DFT results

α-iron disilicide, nickel substituting for silicon, sublattice concentration 1/16 | r2SCAN (remark: doubtful: the result may have an error that comes from the set-up or the analysis) | mean distance between the dopant and its 5 nearest neighbours 2.454 Å
Ca2RhPd3Ge4 (space group P-4m2), Li substituting for Pd (5-fold site), 16.7% Li | r2SCAN | mean distance between the dopant and its 5 nearest neighbours 2.508 Å | relative change in volume per atom -0.048 %
Ti2CoCu3Al2 (space group No. 6), zinc substituting for aluminum (5-fold site), sublattice concentration 1/8 | r2SCAN (remark: doubtful: the result may have an error that comes from the set-up or the analysis) | mean distance between the dopant and its 5 nearest neighbours 2.559 Å
Ba2Nb5O9 (space group No. 123), gold substituting for niobium (5-fold site), sublattice concentration 1/10 | r2SCAN (remark: doubtful: the result may have an error that comes from the set-up or the analysis) | mean distance between the dopant and its 5 nearest neighbours 2.418 Å